Computed values

[r2SCAN] orthorhombic ErOF (Pnma) (remark: 4f levels left out): electron–phonon contribution to dE_g/dT near 300 K (r2SCAN phonons, no thermal expansion) = -0.884 meV/K
[r2SCAN] triclinic AlIn₂Mg₄CuAgLiS₁₀ (P1): electron–phonon contribution to dE_g/dT near 300 K (r2SCAN phonons, no thermal expansion) = -0.696 meV/K
[r2SCAN] antifluorite Rb₂Se (Fm3̄m): electron–phonon contribution to dE_g/dT near 300 K (r2SCAN phonons, no thermal expansion) = -0.916 meV/K
[r2SCAN] full-Heusler AlTaFe₂ (Fm3̄m): electron–phonon contribution to dE_g/dT near 300 K (r2SCAN phonons, no thermal expansion) = -0.191 meV/K